Calculated properties

compound & space group & case & functional & longest Cr bond length in the first coordination shell [angstrom] & volume change [%] \\
\hline
Nb5Cr & Cmmm & at 5 GPa & DFT-r2SCAN & 2.831 & -2.593 \\